## H<sub>2</sub>ZnSO<sub>5</sub> (space group P-1, #2), biaxial ε<sub>∥</sub> = -1.2%, (100) plane
mBJ results
remark: doubtful: the differences between the cells may be largely numerical noise or rounding
hole effective mass (harmonic mean over directions): 2.132 m_0

## Ga<sub>2</sub>ScBP<sub>4</sub> (space group Pm, #6)
DFT (LDA) results
hole effective mass (harmonic mean over directions): 0.681 m_0

## Ti<sub>2</sub>HfO<sub>6</sub> (space group I4/mmm, #139)
DFT-PBEsol results
average volume per atom: 9.6 A^3/atom

## ordered GaSe<sub>0.5</sub>S<sub>0.5</sub> (space group P6<sub>3</sub>mc, #186), +2% strain applied along the [1-100] axis
PBEsol+D3 results
hole effective mass (harmonic mean over directions): 0.266 m_0
strain energy per atom: 2.451 meV per atom
stress along the uniaxial loading direction (positive for tension): 1.846 GPa

## ZnCdSeTe (space group R3m, #160)
DFT-PBEsol results
electronic density of states near the Fermi level (within about 0.2 eV): 0.328 states/eV per atom
average v<sub>F</sub>: 5.407 10⁵ m/s

## B20 MnSi
DFT-PBE results
net magnetic moment μ: 0.49 μB/atom
experimental value: saturation moment per atom = 0.2 μB (below Curie temperature)

## In2GaAs3 (space group I-4m2)
DFT-PBE results
formation energy: -0.27 eV atom⁻¹

## ScLuCl<sub>6</sub> (space group R3, #146)
PBE+D3(BJ) results
crystallographic density D<sub>x</sub>: 3.346 g cm⁻³
average nearest-neighbor distance ⟨d<sub>NN</sub>⟩: 2.505 Å
lattice parameter along the a axis: 6.491 Å
lattice parameter c: 17.65 Å
average distance from the Lu site to its 6 nearest neighbors: 2.588 Å

## wurtzite LiF, biaxial ε<sub>∥</sub> = -1%, (11-20) plane
GW (G₀W₀@PBE) results
calculated E<sub>g</sub>^dir: 12.03 eV
experimental value: unstrained LiF (Fm-3m): band gap = 14.0 eV

## Sn (space group Cmcm, #63)
DFT-PBEsol results
calculated band gap: 0.00 eV
experimental value: Sn (α, Fd-3m): band gap = 0.0 eV (300 K)

## ordered Ta<sub>0.5</sub>Nb<sub>0.5</sub>P (space group P-6m2, #187)
DFT-PBE results
electronic density of states near the Fermi level (within about 0.2 eV): 0.187 states/eV per atom

## MoWN2 (space group P-3m1)
PET-OMAD-S (machine-learned potential) results
average volume per atom: 9.9 A^3/atom

## RuMo<sub>2</sub> (space group Fm-3m, #225)
DFT-PBE results
calculated band gap: 0.00 eV

## In3NAs2 (space group Imm2), +3% biaxial strain in the (001) plane, other dimensions held
PET-OMAD-S+D3(BJ) (machine-learned potential) results
strain energy per atom: 19.42 meV per atom
average in-plane normal stress (+ tensile, − compressive): 4.280 GPa

## ordered Cd<sub>0.5</sub>Mg<sub>0.5</sub>Te (space group P3m1, #156)
DFT (LDA) results
hole effective mass (harmonic mean over directions): 0.289 m_0

## RuCoNiGe6 (space group C2/m)
MACE-MPA-0 (machine-learned potential) results
bulk modulus B: 125 GPa